Computed values

[DFT-PBEsol] HfNbCoSi2 (space group C2/m): lowest optical phonon at the zone centre (negative if imaginary) = 106.6 cm⁻¹